First-principles data

Na2C2O4(CO3) (P-1), species: CO2, start: crystal
functional: r2SCAN
first-step weight loss due to CO<sub>2</sub> release: 22.7 %